Computed values

defect chalcopyrite cadmium indium selenide in I-4, (100) slab by HSE06, with the vacuum from r²SCAN+rVV10 → HSE06 ionisation potential (IP) for the lowest-energy facet 7.00 eV, electron affinity χ calculated with HSE06 5.14 eV